Calculations on Br1 F6 Li1 [R-3m, #166] with r2SCAN meta-GGA yield a hole mass (harmonic mean over directions) of 1.344 m_e.

Calculations on Br6 Ni1 Pb1 [R-3, #148] with DFT (PBEsol) yield a bulk modulus of 30 GPa.

Calculations on Fe1 Mn2 Pd9 [P-3m1, #164] with r2SCAN meta-GGA yield a net moment of 1.20 μB per atom.

Calculations on Ge2 Li1 [R-3m, #166] with HSE06 hybrid DFT yield a density of states within about 0.2 eV of the Fermi level of 0.246 states/eV per atom and a mean Fermi velocity of 8.910 10⁵ m/s.

With MACE-MPA-0 (machine-learned potential), we obtain for Ba1 Cu1 Fe1 Lu1 O5 [P4mm, #99] (+1.5% [110] uniaxial strain) (remark: not the ground state) an energy relative to the unstrained cell of 2.388 meV/atom and a uniaxial stress, positive in tension of 3.810 GPa.

With AM05, we obtain for Cr2Rh2C [R-3m] a calculated band gap of 0.00 eV.

With TM, we obtain for La3 Pd8 Pt1 [R-3m, #166] a volume of 18.9 Å³ per atom.

With PBEsol+SOC, we obtain for Pt5 Sb1 Sc1 [P4/mmm, #123] a density of states within about 0.2 eV of the Fermi level of 0.171 states/eV per atom.

Calculations on InGaAl4Sb4P2 [Cm] with MACE-MPA-0+D3(BJ) (machine-learned potential) yield a volume of 26.5 Å³ per atom.

With GW (G0W0@HSE06), we obtain for Mg5 S1 Se4 [Immm, #71] a calculated smallest direct gap of 3.383 eV.

With HSE06 hybrid DFT, we obtain for Ir2P3N [P21] a calculated smallest direct gap of 1.303 eV.

With PET-OMat-S (machine-learned potential), we obtain for In3 Mg4 Sn1 [P4/mmm, #123] a shear modulus (Hill average) of 9.97 GPa, a Young's modulus (Hill average) of 27.71 GPa, an elastic constant C11 of 60.12 GPa, an elastic constant C12 of 31.19 GPa, an elastic constant C13 of 32.73 GPa and an elastic constant C33 of 66.06 GPa.

Calculations on Cu2 Fe1 Ge1 Se4 [Pmn21, #31] with GAM (remark: not the ground state; doubtful: it includes the strain energy of another functional's geometry) yield an energy of formation of -0.07 eV per atom.

With r2SCAN meta-GGA, we obtain for Ge1 Ni3 Pt3 Si2 [I-4m2, #119] (pressurized to 6 GPa) a lattice constant a of 3.761 Å, a lattice constant c of 17.73 Å, a density of 11.78 g/cm³, a mean distance to the nearest neighbour of 2.360 Å, a shortest distance from Ni to its first shell of neighbours of 2.331 Å and a longest distance from Ni to its first shell of neighbours of 2.824 Å.

Calculations on Al1 Br4 Cu1 [I-4, #82] with r²SCAN-L yield an energy of formation of -1.06 eV per atom.

With HSE06 hybrid DFT, we obtain for Ba2 Na2 O2 S4 U1 [P-1, #2] (+1.2% [001] uniaxial strain) (remark: doubtful) a mean electron mass of 3.69 electron masses.